Calculated properties

monoclinic NaMn₂Te₃ (C2/m, no. 12) by r2SCAN → heat of formation -0.6 eV atom⁻¹